| compound | case | theory | remark | log10 of an upper bound on the high-pressure-limit rate coefficient in cm³ molecule⁻¹ s⁻¹ at 100 °C | log10 of an upper bound on the high-pressure-limit rate coefficient in cm³ molecule⁻¹ s⁻¹ at 200 °C | log10 of an upper bound on the high-pressure-limit rate coefficient in cm³ molecule⁻¹ s⁻¹ at 300 °C | log10 of an upper bound on the high-pressure-limit rate coefficient in cm³ molecule⁻¹ s⁻¹ at 400 °C |
|---|---|---|---|---|---|---|---|
| the gas-phase protolysis Cu(dmap)2 + HCOOH → Cu(HCOO)(dmap) + Hdmap | Hdmap: 1-dimethylamino-2-propanol, dmap: 1-dimethylamino-2-propoxide | collision-limit rate theory on ωB97M-V//ωB97X-D3(BJ) | this method missed its lab check on rates; no saddle was found, and the real rate may be far lower | -9.6 | -9.5 | -9.4 | -9.4 |
| metathesis reaction TaH3I2 + AlH3 → TaH4I + AlH2I in the gas phase | - | collision-limit rate theory on ωB97M-V//ωB97X-D3(BJ) | not checked against measurements; no saddle was found, and the real rate may be far lower; one step's saddle wasn't found in DFT; the pair may be trapped as a complex | -13.6 | -12.5 | -11.7 | -11.2 |